Calculated properties

Formula, Case, Theory, Remark, Orders of magnitude by which uptake on W(110) is faster than on Si3N4 at 150 °C, Orders of magnitude by which uptake on W(110) is faster than on Si3N4 at 250 °C, Orders of magnitude by which uptake on W(110) is faster than on Si3N4 at 350 °C
bare W(110) surface versus an amorphous Si3N4 surface with 4.3 NH2 per nm² and 4.3 NH per nm², "initial uptake of tetrakis(dimethylamido)hafnium after the inhibitor 1,2,4-triazole (100 Pa; a layer with a one-molecule gap in each cell wherever it stays), precursor at 10 Pa", transition-state theory on optB88-vdW//r2SCAN+rVV10 (no better than guessing on published processes), "r2SCAN+rVV10 missed its lab check on sticking probabilities; first steps on ideal surfaces, not a film's selectivity; one patch of a glass that a learned potential made; the slab has a lower form; this approach missed its lab check on selectivity; uptake on W(110) may be too high", 0.3, 0.6, 4.9